Simulation summary

Compound  Symmetry  Case  Theory  Remark  Result
rhombohedral Zn$_2$TiPbO$_6$  R3  -  WC  -  bulk modulus 176 GPa
MgZn2CdTeSSe2  Pm  -  PET-MAD-S 1.6+D3(BJ) (machine-learned potential)  -  formation energy -0.9 eV per atom
orthorhombic MgCd$_2$Zn$_3$Te$_6$  Pmm2  -  PET-OMAD-S+D3(BJ) (machine-learned potential)  -  shear modulus (Hill average) 17.00 GPa; Young's modulus (Hill average) 45.62 GPa; Poisson's ratio (Hill average) 0.342; longitudinal speed of sound in a polycrystal 3.544 km/s; transverse speed of sound in a polycrystal 1.736 km/s; elastic Debye temperature 187.4 K
2H-vanadium(IV) selenide  -  -  MS0  -  largest spin moment on one atom 1.123 μB
tetragonal Sr$_2$PtZn  P4/mmm  -  MS-B86bl  -  volume 28 Å³ per atom
rhombohedral Pb$_2$ZnSnTe$_4$  R3m  -  vdW-DF-C09  doubtful: it includes the strain energy of another functional's geometry  formation energy -0.3 eV per atom
Sc2SiTe  R-3m  +2% biaxial strain in the (10-10) plane, other dimensions held  r2SCAN meta-GGA  without LO-TO splitting  highest zone-center phonon frequency 303 cm⁻¹
Cd4SSe2Te  Cmmm  -  DFT (PBEsol)  -  formation energy -0.4 eV per atom
tetragonal BaSrBiF  P4/nmm  -  r²SCAN+D3(BJ)  -  lowest optical phonon at the zone centre (negative if imaginary) 33.77 cm⁻¹
orthorhombic BaScAgTe$_3$  Cmcm  -  SG4  -  volume 29 Å³ per atom
cubic Pd$_3$In  Pm$\bar{3}$m  +1% uniaxial strain parallel to [001]  HSE06 hybrid DFT  -  volume 16 Å³ per atom
rhombohedral YAuO$_2$  R$\bar{3}$m  -  DFT (PBEsol)  without LO-TO splitting  highest zone-center phonon frequency 657 cm⁻¹
tetragonal AgCuIn  I4mm  -  TM  -  formation energy 0.0 eV per atom
ScCo2Hf  Fm-3m  -  PET-OMat-S (machine-learned potential)  -  formation energy -0.4 eV per atom
monoclinic AsNS$_2$F$_6$  C2/m  under an applied pressure of 1 GPa  rVV10  without LO-TO splitting  highest zone-center phonon frequency 1474 cm⁻¹
hexagonal Sc$_3$PdGa$_5$  P$\bar{6}$2m  -  DFT (PBEsol)  -  formation energy -0.8 eV per atom